BaAl2 in Fd-3m, neutral interstitial C (C_{i}), 24-atom cell / r2SCAN+D3(BJ) / density of states within about 0.4 eV of the Fermi level 0.403 states/eV per atom
Ti4NbAl2C3 in R3m, vanadium-on-Ti substitution (site 3 of 4), 25% V / PBE / density of states within about 0.4 eV of the Fermi level 0.403 states/eV per atom
Mn2PtNi5 in P4/mmm / PBEsol / density of states within about 0.4 eV of the Fermi level 1.105 states/eV per atom / spin polarisation near the Fermi level 16.69 % / largest spin moment on one atom 3.236 μB
MoReS3Se in P3m1, neutral Re vacancy, 24-atom cell / PBE+D3(BJ) / density of states within about 0.4 eV of the Fermi level 0.314 states/eV per atom
Hf2Zr3MoN6 in Pm / PBE / density of states within about 0.4 eV of the Fermi level 0.374 states/eV per atom
Ta4Nb4CP7 in Imm2 / PBEsol (remark: doubtful) / density of states within about 0.4 eV of the Fermi level 0.351 states/eV per atom
Ti3Nb3Al2C4 in P-3m1, Sc-on-Nb substitution (Sc_{Nb}) (3-fold site), 16.7% Sc / PBE / density of states within about 0.4 eV of the Fermi level 0.322 states/eV per atom
HfMoN2 in P3, neutral Mo vacancy defect (Vac_{Mo}) (3-fold site), 36-atom cell / r2SCAN / density of states within about 0.4 eV of the Fermi level 0.268 states/eV per atom
Mg2CdPI2Cl in P4/mmm / PBE / density of states within about 0.4 eV of the Fermi level 0.095 states/eV per atom / energy of mixing from Mg2CdPCl3 and Mg2CdPI3 in the P4/mmm structure 50.70 meV/atom
B2 MgAu / PBEsol (remark: doubtful) / density of states within about 0.4 eV of the Fermi level 0.314 states/eV per atom
Ag6AlSb in Pmm2 / PBE / density of states within about 0.4 eV of the Fermi level 0.251 states/eV per atom
PbSiGe2 in P-4m2, Bi-on-Ge substitution (Bi_{Ge}), 1 in 16 / PBEsol / density of states within about 0.4 eV of the Fermi level 0.180 states/eV per atom
NbWSe4 in P-6m2 / rVV10 / density of states within about 0.4 eV of the Fermi level 0.418 states/eV per atom
LuH2 in I4/mmm, neutral H vacancy, under -2% of biaxial strain in the (001) plane, 24-atom cell / PBEsol / density of states within about 0.4 eV of the Fermi level 0.232 states/eV per atom
SnSiGe2 in P63mc, Nb substituting for Sn, under +0.8% of biaxial strain in the (0001) plane (on the ordered crystal's own axes), 25% Nb / rev-vdW-DF2 / density of states within about 0.4 eV of the Fermi level 0.271 states/eV per atom
cattierite (CoS2), Se-on-S substitution (Se_{S}), 6.25% Se / AM05 / density of states within about 0.4 eV of the Fermi level 0.745 states/eV per atom / spin polarisation near the Fermi level 2.19 % / largest spin moment on one atom 0.203 μB
1T-TiTe2 in P-3m1, neutral interstitial H (H_{i}), 27-atom cell / vdW-DF-cx / density of states within about 0.4 eV of the Fermi level 0.494 states/eV per atom
HfTi3Si8 in C2 / MS2 / density of states within about 0.4 eV of the Fermi level 0.269 states/eV per atom
Hf2Zr3NbN6 in P2/m, S-on-N substitution (S_{N}) (next to 1 Hf, 1 Nb and 4 Zr), 1 in 12 / PBEsol / density of states within about 0.4 eV of the Fermi level 0.327 states/eV per atom
NiAg3In8 in P422 / LDA / density of states within about 0.4 eV of the Fermi level 0.420 states/eV per atom
Si5C4Ge in Cm, neutral interstitial H (H_{i}), 30-atom cell / r2SCAN+SOC / density of states within about 0.4 eV of the Fermi level 0.048 states/eV per atom
FeNiB2 in Amm2, neutral Fe antisite on the Ni site (Fe_{Ni}), 24-atom cell / PBEsol / density of states within about 0.4 eV of the Fermi level 0.474 states/eV per atom / spin polarisation near the Fermi level -10.95 % / net spin moment of the cell 4.414 μB / largest spin moment on one atom 0.865 μB
Al4Sb3N in P-43m / PBEsol+SOC / density of states within about 0.4 eV of the Fermi level 0.346 states/eV per atom
rutile-type IrO2, neutral O vacancy defect (Vac_{O}), 24-atom cell / PBE / density of states within about 0.4 eV of the Fermi level 0.475 states/eV per atom
TaMoSe3Te in P3m1 / rVV10 (remark: doubtful) / density of states within about 0.4 eV of the Fermi level 0.426 states/eV per atom
Ba2TaSnO6 in Fm-3m / PBEsol / density of states within about 0.4 eV of the Fermi level 0.172 states/eV per atom
Bi13O20 in I23 / rSCAN (remark: doubtful) / density of states within about 0.4 eV of the Fermi level 0.085 states/eV per atom
SnSi5C3Ge3 in P1 / r2SCAN+SOC / density of states within about 0.4 eV of the Fermi level 0.087 states/eV per atom
ThCr2Si2-type YIr2Si2, Sn-on-Si substitution (Sn_{Si}), 1 in 10 / r2SCAN / density of states within about 0.4 eV of the Fermi level 0.296 states/eV per atom
HfZr3 in P-6m2, neutral Zr antisite on the Hf site (Zr_{Hf}), 36-atom cell / LAK / density of states within about 0.4 eV of the Fermi level 0.785 states/eV per atom
SrCd in Pm-3m / PBEsol / density of states within about 0.4 eV of the Fermi level 0.717 states/eV per atom
YCuAsP in P4/nmm, Pb substituting for As, 12.5% Pb / PBEsol (remark: doubtful) / density of states within about 0.4 eV of the Fermi level 0.239 states/eV per atom